DFT results

Crystal, Symmetry, Case, Functional, Remark, Result
(11-20)-oriented BaSrPtZn surface, R3m, 8.9 Å film, r2SCAN+SOC, -, D(E) averaged from about 0.2 eV below to about 0.2 eV above E_F 0.511 states/eV per atom
CsAuTeSe₂, C2/c, "neutral Au-on-Te antisite, 30-atom cell, from the pure elements", r2SCAN+rVV10+SOC, doubtful: it includes the strain energy of another functional's geometry, formation energy 0.86 eV
Ba₃CaRu₂O₈Cl, P1, far pair, hybrid DFT (HSE06), doubtful: it includes the strain energy of another functional's geometry, E(pair) − E(isolated defects) -5.839 eV
Ti₃TaC₂As₂, P3m1, "N-for-C substitution (next to 6 Ti), 1 in 8", OFR2, -, D(E) averaged from about 0.4 eV below to about 0.4 eV above E_F 0.433 states/eV per atom
ZrNb₃O₆, R-3, "Mo-for-Nb substitution, 1 in 12", DFT (PBEsol), -, total magnetization of the cell 1 μ_B; largest atomic spin magnetic moment 0.409 μ_B
(101)-oriented Pt₃Ga surface, I4/mcm, 4.5 Å film, r2SCAN+SOC, doubtful, D(E) averaged from about 0.2 eV below to about 0.2 eV above E_F 0.814 states/eV per atom
(100)-oriented Au₃Al₂ surface, Pnma, 11.9 Å film, DFT (r2SCAN), -, D(E) averaged from about 0.2 eV below to about 0.2 eV above E_F 0.325 states/eV per atom
Sr₃GeO₅, I4/mcm, "Sn-for-Ge substitution, 1 in 4", DFT (PBEsol), -, energy of substitution 2.22 eV
Lu₂S₂Te, Immm, -, DFT (PBEsol), -, bulk elastic modulus 51 GPa
Cs₂SnBrI₃, Immm, -, DFT (PBEsol), -, atomic volume 47.9 Å³ per atom
AlB2-type magnesium diboride, -, "Bi-for-Mg substitution, 4.17% Bi", DFT (r2SCAN), -, "unit cell dimension a 3.080 Å; unit-cell parameter c 3.544 Å; doped-site bond distance d_avg, averaged over the 12 nearest neighbours 2.604 Å; relative change in mean atomic volume 1.654 %"
PdZrSb2, P4/nmm, -, PET-OMAD-S (machine-learned potential), -, enthalpy of formation -0.60 eV atom⁻¹
Zn2PAt, I-42d, "(110) surface, 8.5 Å film", hybrid DFT (HSE06), -, E_vac − E_CBM 3.34 eV
Ta₂V₂C₃, P-1, "Hf-for-Ta substitution, 1 in 10", r2SCAN+SOC, doubtful: it includes the strain energy of another functional's geometry, energy of substitution -0.57 eV
Y₂GaAu, Amm2, -, hybrid DFT (HSE06), -, D(E) averaged from about 0.4 eV below to about 0.4 eV above E_F 0.518 states/eV per atom
Y₄Zr₃O₁₂, R-3, -, SevenNet-0+D3(BJ) (machine-learned potential), -, atomic volume 13.0 Å³ per atom